Simulation summary

TlHf₉TaO₂₁ [P1̄, no. 2] by HSE06 hybrid DFT → theoretical bandgap energy 2.9 eV
Na₂Mo₃O₁₀ [C2/c, no. 15] by r2SCAN meta-GGA → rigidity modulus 14 GPa, modulus of elasticity 38 GPa